DFT results

We ran rev-vdW-DF2//r2SCAN+rVV10 on the reaction O-Mg(C5H5)* + NH3 → O-Mg(NH2)* + CpH (co-reactant's ligand exchange; following O-H* + MgCp2 → O-Mg(C5H5)* + CpH; the grafted Mg is bonded to one O and one OH of the surface) on OH-terminated α-cristobalite SiO2(101), 4.9 single SiOH/nm² (1.63 nm² supercell) (remark: not checked against measurements; other bonds change too) and found that its energy of the separated products relative to the separated reactants is -0.70 eV, its reaction energy ΔE, separated reactants → adsorbed products (before desorption) is -1.18 eV and its energy required to desorb the gaseous product is 0.48 eV.
We ran r2SCAN+rVV10 on the reaction [C5H7O2]* + Ru(tmm)(CO)3 → [C5H7O2]Ru(tmm)(CO)2* + CO (Ru(tmm)(CO)3 = tricarbonyl(trimethylenemethane)ruthenium) at a full inhibitor layer of acetylacetone (enol) (bound by Hacac + OH* → C5H7O2* + H2O; 2.8 per nm²), less one molecule per cell, on (0001) surface of wurtzite CoO bearing 5.7 bridging OH groups per square nanometre, representing cobalt native oxide (surface cell area 1.40 nm²) (remark: not checked against measurements; other bonds change too) and found that its E(adsorbed products) − E(separated reactants) is 1.48 eV and its reaction energy between isolated reactants and isolated products is 1.69 eV.
We ran optB88-vdW//rev-vdW-DF2 on the loss of one Cl atom from adsorbed Al(CH3)Cl to the Rh(111) surface, leaving Al(CH3)* and Cl* (remark: this method puts whole depositions too far uphill) and found that its energy change of the surface reaction, each species adsorbed on its own is -0.12 eV.
We ran HSE06-D3(BJ)//r2SCAN+rVV10 on the reaction O-[C5H13O2Si]* + Hf(NMe2)4 → O-Hf(NMe2)3* + [C5H13O2Si]NMe2 (Hf(NMe2)4 = tetrakis(dimethylamido)hafnium) at a full inhibitor layer of trimethoxy(propyl)silane (bound by Si(nPr)(OMe)3 + H* → SiC5H13O2* + CH4O; 2.0 per nm²) on amorphous TiO2 surface with an OH density of 4.1 nm⁻² (surface cell area 1.46 nm²) (remark: not checked against measurements; one patch of a glass that a learned potential made) and found that its E(adsorbed products) − E(separated reactants) is -1.04 eV.
We ran optB88-vdW//rev-vdW-DF2 on the loss of one O atom from adsorbed CHCHO to the Mo(110) surface, leaving C2H2* and O* (remark: not checked against measurements) and found that its energy change of the surface reaction, each species adsorbed on its own is -2.32 eV.
We ran rev-vdW-DF2 on the reaction AlH(Cp)* → Al(Cp)* + H* on Al-terminated Al3Ti(110) (remark: this method puts whole depositions too far uphill) and found that its energy change of the surface reaction, each species adsorbed on its own is 0.02 eV.
When the reaction MoO2Cl2 → MoO2Cl* + Cl* (dissociative adsorption) on unpassivated Nb(110) surface (1.23 nm² supercell) is calculated with RPBE//r2SCAN+rVV10 (remark: not checked against measurements; other bonds change too), the energy of the product relative to the separated reactants is -4.36 eV.
When the reaction CH2N* → HCN* + H* on Si-terminated Mo5Si3(110) is calculated with rev-vdW-DF2 (remark: not checked against measurements), the energy change of the surface reaction, each species adsorbed on its own is 0.43 eV.
When the reaction HfCl4 → HfCl3* + Cl* on amorphous Ta2O5 surface with an OH density of 4.7 nm⁻² (surface cell area 1.27 nm²) is calculated with rev-vdW-DF2//r2SCAN+rVV10 (remark: not checked against measurements; one patch of a glass that a learned potential made; the slab has a lower form), the E(adsorbed products) − E(separated reactants) is -1.75 eV.
We ran rev-vdW-DF2 on the reaction Al(Me-amd)(CH3)2* → Al(CH3)2* + Me-amd* on Al-terminated RuAl(100) (Me-amd: N,N'-dimethylacetamidinate) (remark: this method puts whole depositions too far uphill) and found that its energy change of the surface reaction, each species adsorbed on its own is 0.22 eV.
We ran RPBE//rev-vdW-DF2 on the reaction ring-C6* → chain-C6* on Al-terminated θ-CuAl2(001) (chain-C6: a chain of bare carbon atoms, ring-C6: a ring of bare carbon atoms) (remark: not checked against measurements; the surface itself rearranges) and found that its energy change of the surface reaction, each species adsorbed on its own is -1.22 eV.
When the decomposition of the BO adsorbate to B and O adatoms on silicon-terminated NbSi2(10-12) is calculated with rev-vdW-DF2 (remark: not checked against measurements; the surface itself rearranges), the energy change of the surface reaction, each species adsorbed on its own is -0.67 eV.
When the reaction W((CH3)3CN)2(N(CH3)2)2* + H* → W((CH3)3CN)2(N(CH3)2)* + HN(CH3)2* on W(110) is calculated with optB88-vdW//rev-vdW-DF2 (remark: this method puts whole depositions too far uphill), the energy change of the surface reaction, each species adsorbed on its own is -0.19 eV.
When the etch step *OH + *OH → *O + H2O(g) (H2O forming from OH and a neighbouring OH; once the site has reacted with 2 HF) on clean surface of amorphous HfO2 (1.19 nm² supercell) is calculated with ωB97M-V//r2SCAN+rVV10 (remark: not checked against measurements; one patch of a glass that a learned potential made; the initial surface may have a lower form), the ΔE_rxn (to separated products) is 2.15 eV and the ΔE_r for forming the adsorbed products, before they desorb is 1.05 eV.
We ran rev-vdW-DF2 on the reaction Mo((CH3)3CN)2(N(CH3)2)(NH3)* → Mo((CH3)3CN)2(HN(CH3)2)(NH2)* on Mo/N-terminated β-Mo2N(001) (remark: this method puts whole depositions too far uphill; the program warned about an electronic state) and found that its energy change of the surface reaction, each species adsorbed on its own is -0.12 eV.
When the reaction Si(nPr)Cl3 → Si(nPr)Cl2* + Cl* (Si(nPr)Cl3 = trichloro(propyl)silane) on bare Cu(111) slab (surface cell area 0.88 nm²) is calculated with r2SCAN+rVV10 (remark: not checked against measurements), the E(adsorbed products) − E(separated reactants) is -1.54 eV.